Relaxed structures from a DFT study of N on As's site at the perfect screw dislocation in GaAs (F-43m)

They can include metastable forms and reference structures, such as a clean host or a free molecule. Learned potentials proposed many of the starting structures, and made any amorphous part.

The defect in the dipole's cell (As287Ga288N, charge -1, net moment 1 μB), relaxed in r2SCAN:
576
Lattice="21.2493 -19.6576 2.0034 20.655 19.6576 -2.0062 0 0 16.0337" pbc="T T T"
Ga 30.114 10.241 -0.968
As 13.84 9.348 -0.752
As 27.782 9.467 -0.751
Ga 13.834 6.888 -0.684
As 25.471 6.182 -0.562
Ga 16.143 10.212 -0.613
Ga 23.126 10.263 -0.564
As 16.133 12.682 -0.589
Ga 25.437 13.565 -0.585
As 18.507 6.127 -0.508
Ga 20.819 6.966 -0.488
As 20.81 9.423 -0.529
As 23.118 12.72 -0.502
Ga 18.456 13.482 -0.477
Ga 18.528 3.669 -0.364
As 18.439 15.933 -0.322
Ga 20.737 16.787 -0.294
As 20.616 19.235 -0.06
Ga 40.659 0.397 -0.014
Ga 5.815 0.469 0.123
Ga 30.075 0.568 0.306
As 25.711 -3.654 0.388
Ga 14.102 -2.94 0.382
As 5.694 2.912 0.385
Ga 35.951 3.594 0.419
Ga 28.027 -2.809 0.478
As 33.705 2.614 0.562
Ga 8.023 3.662 0.613
As 11.827 -3.834 0.727
As 8.013 6.139 0.734
As 30.406 -6.949 0.842
Ga 11.812 -6.249 0.778
Ga 31.295 6.955 0.908
As 10.335 9.393 0.981
As 31.297 9.412 0.986
As 9.467 -6.961 1.13
Ga 10.331 6.928 1.054
Ga 32.71 -6.141 1.205
As 28.948 6.252 1.218
Ga 12.664 10.171 1.208
As 32.708 -3.658 1.295
As 12.709 2.756 1.318
Ga 28.96 3.83 1.295
Ga 26.617 10.278 1.298
As 15.01 6.084 1.368
As 17.313 9.395 1.412
As 24.296 9.452 1.424
As 26.615 12.736 1.373
Ga 14.977 13.453 1.429
Ga 7.066 -2.754 1.548
Ga 15.008 3.617 1.509
As 21.99 6.155 1.525
Ga 17.32 6.931 1.466
Ga 24.303 6.997 1.451
Ga 19.632 10.22 1.474
As 19.619 12.675 1.523
Ga 21.931 13.517 1.523
As 4.755 -3.634 1.595
Ga 35.046 -2.923 1.595
As 26.672 2.907 1.577
As 19.707 2.853 1.678
Ga 22.011 3.699 1.664
As 21.897 15.97 1.682
As 10.649 -0.615 1.812
As 34.914 -0.485 1.807
Ga 12.873 0.319 1.919
Ga 26.638 0.438 1.888
As 17.498 -0.453 2.014
As 24.365 -0.395 1.976
Ga 2.258 0.43 1.99
Ga 19.791 0.403 1.964
Ga 37.228 0.362 1.995
As 6.983 -0.322 2.121
As 19.99 -16.818 2.289
Ga 22.3 -15.965 2.304
As 22.204 -3.691 2.286
Ga 17.566 -2.904 2.275
Ga 24.505 -2.835 2.324
As 22.278 -13.51 2.443
As 19.926 -6.992 2.441
Ga 22.235 -6.146 2.444
As 15.266 -3.749 2.4
As 37.164 2.806 2.371
Ga 4.537 3.717 2.405
Ga 17.621 -12.756 2.489
Ga 24.594 -12.673 2.516
As 17.621 -10.295 2.541
As 24.593 -10.212 2.547
Ga 19.933 -9.45 2.491
Ga 15.281 -6.201 2.54
As 15.308 -13.597 2.592
As 26.912 -6.909 2.606
As 29.273 -3.633 2.614
Ga 26.907 -9.367 2.679
Ga 10.628 -2.88 2.726
As 9.176 2.989 2.737
Ga 32.5 3.604 2.705
Ga 12.97 -9.469 2.759
As 12.969 -7.021 2.772
Ga 29.242 -6.103 2.787
As 32.485 6.079 2.827
Ga 30.047 0.605 2.911
Ga 30.116 10.243 3.046
As 11.521 6.103 3.13
As 33.918 -7.034 3.199
Ga 8.288 -6.099 3.203
Ga 9.111 0.593 3.201
As 30.143 3.007 3.25
Ga 11.519 3.632 3.216
Ga 13.837 6.915 3.33
Ga 27.785 7.007 3.278
As 13.83 9.379 3.265
As 27.786 9.461 3.274
As 8.313 -3.639 3.395
Ga 31.57 -2.921 3.359
As 25.47 6.186 3.449
Ga 16.149 10.193 3.41
Ga 23.119 10.253 3.444
As 16.142 12.648 3.448
Ga 25.422 13.548 3.415
As 18.496 6.123 3.499
Ga 20.812 6.958 3.518
As 20.803 9.414 3.478
As 23.106 12.709 3.504
Ga 18.454 13.483 3.539
As 36.222 -3.754 3.58
As 16.212 2.805 3.577
Ga 18.519 3.661 3.644
Ga 25.492 3.731 3.565
Ga 38.522 -2.906 3.7
Ga 3.546 -2.834 3.652
As 23.189 2.888 3.686
As 18.425 15.938 3.689
Ga 20.726 16.79 3.722
As 38.451 -0.456 3.945
As 27.926 -0.335 3.878
As 3.364 -0.395 3.986
As 20.969 -0.422 3.991
Ga 16.268 0.363 3.968
Ga 23.249 0.438 3.962
Ga 33.899 0.374 4.012
Ga 40.741 0.399 3.997
As 20.622 19.238 3.994
As 13.951 -0.49 4.056
Ga 5.643 0.427 4.075
As 23.475 -16.779 4.283
Ga 18.816 -16.005 4.327
As 18.743 -3.728 4.291
Ga 21.041 -2.872 4.261
As 31.677 -0.577 4.309
Ga 18.765 -6.182 4.439
As 25.698 -3.639 4.39
Ga 14.085 -2.929 4.398
Ga 28 -2.77 4.448
As 5.707 2.9 4.399
Ga 35.993 3.626 4.443
As 18.8 -13.549 4.472
As 25.761 -13.483 4.526
Ga 21.112 -12.703 4.456
As 21.107 -10.246 4.497
Ga 23.421 -9.403 4.533
As 16.457 -7.026 4.527
As 23.415 -6.944 4.474
Ga 14.147 -12.767 4.637
Ga 16.46 -9.48 4.563
Ga 25.729 -6.098 4.563
As 33.689 2.778 4.629
Ga 28.078 -12.665 4.694
As 14.148 -10.314 4.712
As 28.076 -10.209 4.704
As 11.767 -3.707 4.735
Ga 7.999 3.832 4.68
Ga 11.773 -6.171 4.796
As 7.984 6.256 4.758
Ga 30.402 -9.43 4.933
As 30.412 -6.973 4.853
Ga 31.292 6.923 4.904
As 10.339 9.411 4.992
As 31.297 9.386 4.988
As 9.456 -6.956 5.146
Ga 10.333 6.951 5.065
Ga 32.764 -6.302 5.2
As 28.968 6.157 5.239
As 32.807 -3.887 5.281
Ga 12.664 10.183 5.251
Ga 26.607 10.288 5.304
As 12.712 2.731 5.359
Ga 28.965 3.693 5.35
As 15.009 6.073 5.376
As 17.316 9.387 5.436
As 24.293 9.448 5.433
As 26.601 12.739 5.381
Ga 7.052 -2.821 5.515
Ga 15.02 3.603 5.529
As 21.987 6.157 5.532
Ga 17.321 6.923 5.484
Ga 24.3 6.991 5.461
Ga 19.634 10.217 5.484
As 19.624 12.673 5.534
Ga 14.98 13.451 5.454
Ga 21.936 13.519 5.534
As 4.734 -3.658 5.598
Ga 35.073 -2.953 5.597
As 26.649 2.922 5.587
Ga 8.988 0.575 5.747
As 19.712 2.854 5.681
Ga 22.016 3.703 5.668
As 21.899 15.975 5.692
As 35.135 -0.503 5.922
Ga 19.792 0.402 5.946
Ga 26.754 0.483 5.86
As 17.513 -0.463 5.97
As 24.451 -0.38 5.984
Ga 2.26 0.435 6.048
Ga 37.377 0.376 6.014
As 6.785 -0.402 6.053
Ga 12.842 0.315 6.106
As 20.005 -16.811 6.291
Ga 22.309 -15.964 6.307
As 22.218 -3.682 6.302
Ga 17.571 -2.912 6.272
Ga 24.52 -2.823 6.341
As 22.287 -13.508 6.449
As 15.275 -3.767 6.389
As 37.199 2.81 6.382
Ga 4.529 3.728 6.389
Ga 17.633 -12.737 6.501
Ga 24.599 -12.666 6.524
Ga 19.942 -9.44 6.503
As 19.935 -6.984 6.454
Ga 15.286 -6.22 6.536
Ga 22.245 -6.138 6.457
As 15.321 -13.574 6.606
As 17.629 -10.281 6.555
As 24.591 -10.21 6.553
As 26.902 -6.927 6.606
As 29.229 -3.653 6.59
Ga 12.971 -9.495 6.742
Ga 26.908 -9.385 6.677
As 12.972 -7.046 6.738
As 9.153 2.892 6.679
Ga 29.222 -6.111 6.782
Ga 10.616 -3.016 6.846
Ga 32.438 3.633 6.783
As 31.666 -0.595 6.908
As 32.47 6.094 6.852
As 10.685 -0.585 7.085
As 11.506 6.102 7.136
Ga 30.119 10.219 7.055
Ga 8.275 -6.114 7.22
Ga 31.567 -3.019 7.167
Ga 11.477 3.635 7.203
As 33.914 -7.021 7.27
As 30.131 2.865 7.336
Ga 13.837 6.892 7.338
Ga 27.782 7.017 7.254
As 13.842 9.35 7.272
As 27.783 9.463 7.266
As 8.273 -3.657 7.415
Ga 16.148 10.202 7.43
Ga 25.432 13.559 7.431
As 18.51 6.127 7.511
As 25.473 6.181 7.456
Ga 20.822 6.965 7.53
As 20.811 9.421 7.489
Ga 23.126 10.26 7.453
As 16.138 12.667 7.479
As 23.115 12.717 7.515
Ga 18.456 13.477 7.549
As 36.215 -3.756 7.611
As 16.243 2.814 7.593
Ga 25.493 3.726 7.604
Ga 38.514 -2.909 7.721
Ga 3.549 -2.827 7.662
As 23.186 2.889 7.694
Ga 18.541 3.671 7.653
As 18.429 15.928 7.698
Ga 20.725 16.786 7.734
Ga 33.813 0.321 7.894
Ga 23.251 0.439 7.944
As 14.182 -0.509 8.036
As 38.444 -0.462 8.014
As 3.43 -0.383 8.021
As 20.957 -0.418 7.989
As 27.8 -0.387 7.967
Ga 16.426 0.375 7.963
Ga 40.722 0.4 8.045
As 20.597 19.231 8.023
Ga 5.733 0.476 8.135
As 23.47 -16.769 8.299
Ga 18.842 -15.991 8.334
As 18.737 -3.724 8.3
Ga 21.035 -2.868 8.268
Ga 30.011 0.55 8.313
Ga 18.761 -6.179 8.449
As 25.708 -3.654 8.405
Ga 14.128 -2.958 8.399
As 5.678 2.924 8.405
Ga 35.994 3.603 8.447
As 18.812 -13.54 8.479
As 25.763 -13.471 8.538
Ga 21.122 -12.698 8.462
As 21.113 -10.243 8.506
Ga 23.426 -9.402 8.544
As 16.451 -7.022 8.539
As 23.417 -6.947 8.486
Ga 28.022 -2.807 8.49
Ga 16.455 -9.478 8.574
Ga 25.732 -6.108 8.573
As 33.686 2.724 8.616
Ga 7.989 3.732 8.642
Ga 14.142 -12.759 8.654
Ga 28.068 -12.619 8.738
As 14.135 -10.299 8.726
As 28.077 -10.171 8.728
As 11.857 -3.878 8.732
As 7.998 6.192 8.749
Ga 11.818 -6.295 8.799
Ga 30.412 -9.405 8.944
As 30.409 -6.94 8.855
Ga 31.306 6.926 8.941
As 10.338 9.414 8.998
As 31.304 9.391 9.012
As 9.468 -6.98 9.147
Ga 10.328 6.949 9.075
Ga 32.715 -6.134 9.215
As 28.951 6.249 9.239
Ga 12.668 10.188 9.227
As 32.712 -3.651 9.313
As 12.729 2.784 9.338
Ga 28.965 3.829 9.315
Ga 26.623 10.281 9.315
As 15.018 6.094 9.387
As 17.322 9.389 9.444
As 24.301 9.455 9.441
As 26.622 12.742 9.387
Ga 15.032 3.632 9.531
As 21.996 6.157 9.542
Ga 17.33 6.929 9.491
Ga 24.309 6.999 9.468
Ga 19.638 10.221 9.494
As 19.624 12.675 9.546
Ga 14.962 13.508 9.479
Ga 21.936 13.515 9.544
As 4.739 -3.64 9.609
Ga 35.052 -2.918 9.613
Ga 7.045 -2.769 9.55
As 26.676 2.906 9.601
As 10.702 -0.564 9.677
As 19.718 2.854 9.695
Ga 22.02 3.701 9.682
As 21.896 15.967 9.703
Ga 12.947 0.363 9.916
Ga 26.637 0.439 9.928
As 17.527 -0.455 10.024
As 34.905 -0.491 9.997
As 24.365 -0.393 10.008
Ga 2.231 0.434 10.046
Ga 19.814 0.404 9.98
Ga 37.218 0.362 10.019
As 6.924 -0.332 10.092
As 20.006 -16.808 10.309
Ga 22.309 -15.955 10.324
As 22.207 -3.69 10.308
Ga 17.579 -2.907 10.29
Ga 24.508 -2.834 10.345
As 15.282 -3.76 10.417
As 37.17 2.805 10.405
Ga 4.528 3.728 10.427
As 22.287 -13.5 10.461
Ga 17.631 -12.747 10.508
Ga 24.599 -12.661 10.536
Ga 19.939 -9.446 10.511
As 19.93 -6.99 10.462
Ga 22.239 -6.144 10.464
As 15.317 -13.592 10.61
As 17.626 -10.289 10.562
As 24.599 -10.201 10.565
As 26.92 -6.897 10.624
Ga 15.289 -6.213 10.555
As 29.283 -3.62 10.63
Ga 26.911 -9.352 10.697
Ga 10.623 -2.904 10.657
As 9.173 3.043 10.716
Ga 12.975 -9.485 10.778
As 12.979 -7.038 10.793
Ga 29.252 -6.087 10.803
Ga 32.511 3.56 10.785
Ga 30.085 0.606 10.918
As 32.5 6.047 10.871
Ga 9.036 0.634 11.018
As 11.523 6.118 11.143
Ga 30.121 10.25 11.063
As 33.922 -7.014 11.216
Ga 8.297 -6.095 11.215
Ga 11.529 3.649 11.237
As 30.144 3.005 11.274
Ga 13.841 6.924 11.348
Ga 27.789 7.01 11.298
As 13.832 9.389 11.281
As 27.791 9.465 11.292
As 8.317 -3.625 11.391
Ga 31.584 -2.911 11.384
Ga 16.149 10.206 11.428
Ga 25.431 13.551 11.432
As 18.506 6.121 11.518
As 25.473 6.188 11.468
Ga 20.818 6.96 11.536
As 20.811 9.416 11.496
Ga 23.125 10.255 11.461
As 16.143 12.668 11.465
As 23.116 12.71 11.521
As 16.226 2.814 11.594
Ga 25.497 3.733 11.587
Ga 18.458 13.495 11.556
As 36.18 -3.671 11.655
Ga 38.5 -2.907 11.71
Ga 3.544 -2.836 11.674
As 23.193 2.89 11.708
Ga 18.532 3.662 11.662
As 18.417 15.947 11.705
Ga 20.722 16.785 11.74
As 27.962 -0.335 11.905
As 13.988 -0.487 12.031
As 38.337 -0.472 12.021
As 3.372 -0.397 12.012
As 20.97 -0.42 12.018
Ga 16.293 0.371 11.963
Ga 23.251 0.44 11.991
As 20.619 19.233 12.014
Ga 5.646 0.431 12.095
Ga 40.658 0.392 12.067
As 23.467 -16.772 12.311
Ga 18.821 -16.003 12.343
As 18.744 -3.727 12.313
Ga 21.042 -2.871 12.282
As 31.757 -0.569 12.328
Ga 34.079 0.244 12.334
As 25.704 -3.636 12.411
Ga 14.084 -2.93 12.398
As 5.711 2.904 12.408
As 18.803 -13.547 12.491
As 25.762 -13.471 12.548
Ga 21.116 -12.702 12.475
As 21.11 -10.244 12.517
As 16.458 -7.026 12.549
As 23.418 -6.941 12.494
Ga 18.765 -6.182 12.459
Ga 28.009 -2.77 12.468
Ga 35.988 3.635 12.48
Ga 16.461 -9.481 12.584
Ga 23.424 -9.401 12.553
Ga 25.733 -6.096 12.583
Ga 14.15 -12.77 12.661
Ga 28.076 -12.635 12.722
As 14.149 -10.317 12.736
As 28.087 -10.179 12.726
As 11.758 -3.671 12.711
As 33.721 2.71 12.71
Ga 8.005 3.832 12.695
Ga 11.773 -6.145 12.791
As 7.988 6.258 12.771
As 30.442 -6.928 12.872
Ga 31.297 6.925 12.927
Ga 30.419 -9.395 12.952
As 10.343 9.42 13.008
As 31.296 9.391 13.006
Ga 10.336 6.956 13.083
As 9.462 -6.944 13.163
Ga 32.804 -6.233 13.218
As 32.887 -3.796 13.3
As 28.972 6.158 13.258
Ga 12.667 10.196 13.265
Ga 26.612 10.297 13.321
As 12.727 2.74 13.354
Ga 28.97 3.691 13.377
As 15.015 6.081 13.388
As 17.322 9.389 13.443
As 26.611 12.749 13.399
Ga 14.954 13.52 13.429
Ga 7.065 -2.807 13.535
Ga 15.024 3.613 13.54
Ga 17.325 6.926 13.497
Ga 24.301 6.996 13.479
As 24.298 9.453 13.451
Ga 19.639 10.222 13.498
As 19.63 12.679 13.547
Ga 21.944 13.521 13.549
As 4.749 -3.656 13.609
Ga 9.061 0.517 13.563
As 26.654 2.92 13.608
As 21.989 6.159 13.55
Ga 35.088 -2.569 13.655
As 19.711 2.854 13.701
Ga 22.014 3.705 13.687
As 21.914 15.976 13.703
N 35.097 -0.507 13.909
Ga 26.777 0.48 13.886
As 17.495 -0.458 13.991
As 6.846 -0.387 14.031
As 24.464 -0.377 14.007
Ga 36.978 0.221 14.024
Ga 12.824 0.302 14.037
Ga 19.778 0.402 13.966
Ga 2.268 0.432 14.073
As 19.984 -16.819 14.318
Ga 22.295 -15.972 14.334
As 22.218 -3.681 14.322
Ga 17.558 -2.907 14.286
As 15.261 -3.757 14.405
Ga 24.522 -2.821 14.36
As 37.117 2.711 14.407
Ga 4.536 3.717 14.406
As 22.28 -13.515 14.47
Ga 17.633 -12.742 14.523
Ga 24.595 -12.671 14.547
Ga 19.94 -9.442 14.522
As 19.933 -6.984 14.474
Ga 22.244 -6.138 14.476
As 15.32 -13.571 14.631
As 17.628 -10.284 14.577
As 24.591 -10.214 14.573
As 26.907 -6.927 14.627
Ga 15.278 -6.209 14.552
As 29.234 -3.654 14.611
As 9.167 2.833 14.647
Ga 26.91 -9.386 14.703
As 12.961 -7.021 14.748
Ga 12.965 -9.475 14.756
Ga 29.228 -6.11 14.802
Ga 10.632 -2.931 14.843
Ga 32.471 3.634 14.829
As 31.713 -0.606 14.872
As 32.473 6.098 14.875
As 10.717 -0.518 14.954
As 11.507 6.087 15.146
Ga 8.282 -6.083 15.238
Ga 31.574 -3.029 15.172
Ga 11.473 3.611 15.203
As 33.911 -7.003 15.285
Ga 27.779 7.02 15.27
As 8.294 -3.626 15.432
As 30.15 2.877 15.358
As 36.194 -3.654 15.586
Ga 34.003 0.142 15.575
As 16.231 2.811 15.608
Ga 25.489 3.727 15.618
Ga 38.516 -2.896 15.747
Ga 3.568 -2.828 15.677
As 23.181 2.89 15.711
As 14.132 -0.497 16.041
As 38.344 -0.458 15.967
As 3.492 -0.384 16.022
As 20.943 -0.416 16.006
As 27.852 -0.384 15.979
Ga 16.382 0.366 15.984
Ga 23.241 0.439 15.957
As 23.471 -16.775 16.318
As 18.726 -3.719 16.316
Ga 21.027 -2.866 16.283
Ga 18.781 -16.061 16.354
As 18.781 -13.589 16.498
Ga 21.097 -12.727 16.481
As 21.101 -10.263 16.523
As 23.414 -6.955 16.502
Ga 18.754 -6.175 16.465
As 25.766 -13.482 16.557
Ga 16.451 -9.471 16.592
Ga 23.417 -9.414 16.561
As 16.444 -7.014 16.556
Ga 25.73 -6.111 16.59
Ga 14.138 -12.746 16.676
As 14.131 -10.284 16.741
Ga 28.077 -12.643 16.764
As 28.079 -10.189 16.75
Ga 30.411 -9.414 16.965
